DFT results

With PET-OMAD-S (machine-learned potential), we obtain for a (100)-oriented surface of indium silver telluride InAgTe$_{2}$ in P-42$_{1}$m (11.0 Å slab) a surface energy γ of 0.3 J m⁻².
With r²SCAN, we obtain for substitutional cadmium on the gold site (Cd$_{\mathrm{Au}}$) in MgAgAs-type ScAuSn (substituted fraction x = 1/16) a unit cell dimension a of 6.476 Å, a ⟨d⟩ from the doped site to its 8 NNs of 2.865 Å and a change in average atomic volume of 0.553 %.
With PBE, we obtain for Si$_{3}$C$_{5}$ in P-43m (remark: doubtful: it includes the strain energy of another functional's geometry) an alloy formation energy referenced to the Fd-3m phases of carbon and silicon of 151.3 meV per atom.
Calculations on a (0001)-oriented surface of omega-phase titanium (15.8 Å slab) with PBEsol yield an average DOS within approximately ±0.2 eV of the Fermi level of 1.176 states/eV per atom.
Calculations on a (100)-oriented surface of ThSb$_{2}$ (thorium diantimonide) in P4/nmm (10.9 Å slab) with PBEsol yield an average DOS within approximately ±0.2 eV of the Fermi level of 0.538 states/eV per atom.
With HSE06@PBE, we obtain for In$_{2}$Ga$_{2}$S$_{3}$Se in P3m1 ((0001) biaxial strain, ε$_{∥}$ = +1.5%) a calculated largest eigenvalue gap in the neighborhood of the Fermi level of 1.298 eV and a calculated electronic gap between occupied and empty levels of 1.298 eV.
With SevenNet-0 (machine-learned potential), we obtain for the calcium magnesium telluride CaMgTe$_{4}$ in P2$_{1}$/c a G$_{H}$ of 6.03 GPa, a VRH Young's modulus of 17.07 GPa, a highest Gamma-point phonon wavenumber of the calculated cell of 215.1 1/cm, a mixing energy relative to MgTe$_{2}$ and CaTe$_{2}$ in the Pa-3 structure of -0.717 meV per atom, a VRH Poisson's ratio of 0.416 and a longitudinal sound speed in the polycrystalline material of 2.949 km s⁻¹.
With r²SCAN, we obtain for Si substituting for P (site 3 of 6) in Ga5BP6 in P3m1 (1 in 18) a unit cell dimension a of 3.737 Å, a cell length c of 18.73 Å, a ⟨d⟩ from the doped site to its 4 NNs of 2.343 Å and a change in average atomic volume of 0.311 %.
With GFN1-xTB (tight binding), we obtain for Bi substituting for Se (site 3 of 6) in Pt4SSe6Te in P3m1 (1 in 24) an average DOS within approximately ±0.4 eV of the Fermi level of 0.364 states/eV per atom.
Calculations on a 2D slab of indium gallium selenide InGaSe$_{3}$ in R3m (layer number N = 1) with PBE+D3(BJ) (remark: doubtful) yield an IP of 6.1 eV.
With r²SCAN, we obtain for Ag substituting for Ni in half-Heusler ScNiSb in F-43m (12.5% Ag) (remark: doubtful) a total magnetic moment per cell of 0.257 μ_B and a highest spin moment of any atom of 0.017 μ_B.
With HSE06@PBE, we obtain for a (001)-oriented surface of orthorhombic tantalum(V) nitride (15.4 Å slab) a calculated smallest valence-to-conduction band gap at the same k-point of 2.583 eV.